Ga₆PAs₅ [Pm], Sn_As defect (site 3 of 5), 1-in-10 replacement
functional: HSE06
remark: doubtful
net spin moment of the cell: 0.000 μB
largest spin moment on one atom: 0.000 μB

Ba₄O₃ [P-43m], As_O defect, 1-in-12 replacement
functional: HSE06
remark: doubtful: the k-mesh, or the interpolation on it, may be too coarse
net spin moment of the cell: 0.251 μB
largest spin moment on one atom: 0.011 μB